First-principles data

Formula; Space group; Case; Functional; Result
(001)-oriented ZrGe₂ surface; Cmcm, #63; 7.5 Å thick; PBEsol; "average distance from each atom to its closest neighbor 2.620 Å; slab thickness between the outermost nuclei 5.832 Å; minimum interatomic distance 2.537 Å"
ordered Sb₂Se₁.₅Te₁.₅; Pmn2₁, #31; 2D sheet, 1L; PBE+D3(BJ); "average distance from each atom to its closest neighbor 2.776 Å; height difference Δz between the highest and lowest atoms 11.83 Å; cell length a 4.107 Å; b lattice parameter 11.46 Å"